Calculated properties

We ran PBEsol on monoclinic P21/c ZrO₂ with 9.38% cation-site Ca doping and 4.69% of O sites vacant for charge compensation (stress-free, one quasi-random Zr29Ca3O61 cell) (remark: not checked against measurements; the polar phase is strongly distorted) and found that its energy relative to the polar Pca21 phase is -37.6 meV per formula unit. We ran PBEsol on Al/Ge co-doped o-HfO₂ (nonpolar Pbcn, 12.5 cation% Al, 6.25 cation% Ge, 3.12% of O sites vacant for charge compensation) (stress-free, one quasi-random Hf26Al4Ge2O62 cell) (remark: not checked against measurements; the polar phase is strongly distorted) and found that its energy relative to the polar Pca21 phase is 6.1 meV per formula unit. We ran r2SCAN on t-phase Hf₀.₅Zr₀.₅O₂ (P42/nmc) with 12.5% B (cation-site basis) and 3.12% compensating O vacancies (O-site basis) (stress-free, one quasi-random Hf14Zr14B4O62 cell) (remark: the same calculation in r2SCAN+rVV10 missed its lab check; the tetragonal cell is distorted, and is tetragonal only on average) and found that its energy relative to the polar Pca21 phase is 79.2 meV per formula unit. When monoclinic P21/c HfO₂ with 12.5% cation-site Dy doping and 3.12% of O sites vacant for charge compensation (stress-free, one quasi-random Hf28Dy4O62 cell) is calculated with r2SCAN+rVV10 (remark: not checked against measurements), the energy relative to the polar Pca21 phase is -18.5 meV per formula unit. When ZrO₂ + 9.38 at.% Zn (cation basis), orthorhombic Pbca, antipolar, with 4.69% of O sites empty to balance the dopant charge (stress-free, one quasi-random Zr29Zn3O61 cell) is calculated with r2SCAN (remark: not checked against measurements), the energy relative to the polar Pca21 phase is -13.3 meV per formula unit. When t-phase ZrO₂ (P42/nmc) with 9.38% Pb (cation-site basis) and 4.69% compensating O vacancies (O-site basis) (stress-free, one quasi-random Zr29Pb3O61 cell) is calculated with r2SCAN (remark: the same calculation in r2SCAN+rVV10 missed its lab check; the tetragonal cell is distorted, and is tetragonal only on average), the energy relative to the polar Pca21 phase is -21.7 meV per formula unit. We ran HSE06 on r2SCAN+rVV10 geometries on antipolar orthorhombic (Pbca) HfO2 with Sr on 3.12% of the cation sites and compensating vacancies on 1.56% of the O sites (stress-free, one quasi-random Hf31SrO63 cell) (remark: not checked against measurements) and found that its energy relative to the polar Pca21 phase is -14.7 meV per formula unit. When monoclinic (P21/c) ZrO2 with Yb on 18.8% of the cation sites and compensating vacancies on 4.69% of the O sites (stress-free, one quasi-random Zr26Yb6O61 cell) is calculated with r2SCAN (remark: not checked against measurements; the polar phase is strongly distorted; the monoclinic phase is strongly distorted), the energy relative to the polar Pca21 phase is -24.4 meV per formula unit.